Computed values

With B2GP-PLYP-D3(BJ)//ωB97X-D3(BJ), we obtain for the gas-phase dissociation SiHCl2I → SiHClI + Cl (remark: not checked against measurements) a bond dissociation energy at 0 K of 4.52 eV.
With B2GP-PLYP-D3(BJ)//ωB97X-D3(BJ), we obtain for the gas-phase dissociation GeH(NMe2) → Ge(NMe2) + H (remark: not checked against measurements) a bond dissociation energy at 0 K of 2.87 eV.
Calculations on the gas-phase dissociation Mo(CO)4(CNMe) → Mo(CO)3(CNMe) + CO (CNMe: methyl isocyanide) with ωB97M-V//ωB97X-D3(BJ) (remark: not checked against measurements) yield a bond dissociation energy at 0 K of 1.50 eV.
With PBE0-D3(BJ)//ωB97X-D3(BJ), we obtain for the gas-phase dissociation GeOI → GeO + I (remark: not checked against measurements) a bond dissociation energy at 0 K of 0.58 eV.
With B2GP-PLYP-D3(BJ)//ωB97X-D3(BJ), we obtain for the splitting of a free ReF5 molecule into neutral ReF4 and F fragments (remark: not checked against measurements) a bond dissociation energy at 0 K of 4.07 eV.
With ωB97M-V//ωB97X-D3(BJ), we obtain for the gas-phase dissociation AsFBr2 → AsBr2 + F (remark: not checked against measurements) a bond dissociation energy at 0 K of 4.41 eV.
With ωB97M-V//ωB97X-D3(BJ), we obtain for the unimolecular gas-phase decomposition of Fe(CO)4(NH3) to Fe(CO)4 + NH3 (remark: not checked against measurements; the double hybrid and the other functionals disagree; a ground state's spin is unsure) a bond dissociation energy at 0 K of 0.88 eV.
With r²SCAN-D4//ωB97X-D3(BJ), we obtain for the gas-phase dissociation Ge(CH2tBu)Cl3 → GeCl3 + CH2tBu (remark: not checked against measurements) a bond dissociation energy at 0 K of 2.96 eV.
With ωB97M-V//ωB97X-D3(BJ), we obtain for the gas-phase dissociation GeMe2Cl2 → GeMeCl2 + CH3 (remark: not checked against measurements) a bond dissociation energy at 0 K of 3.37 eV.
With ωB97M-V//ωB97X-D3(BJ), we obtain for the gas-phase dissociation TMCTS → C4H15O4Si4 (SMILES C[Si]1O[SiH](C)O[SiH](C)O[SiH](C)O1) + H (parent molecule: 2,4,6,8-tetramethylcyclotetrasiloxane) (remark: not checked against measurements) a bond dissociation energy at 0 K of 4.09 eV.
With B2GP-PLYP-D3(BJ)//ωB97X-D3(BJ), we obtain for the splitting of a free VBr4 molecule into neutral VBr3 and Br fragments (remark: not checked against measurements; an electronic state is unsure) a bond dissociation energy at 0 K of 3.05 eV.
Calculations on the gas-phase dissociation Ir(OMe)2 → Ir(OMe) + OCH3 with PBE0-D3(BJ)//ωB97X-D3(BJ) (remark: not checked against measurements; a ground state's spin is unsure) yield a bond dissociation energy at 0 K of 3.49 eV.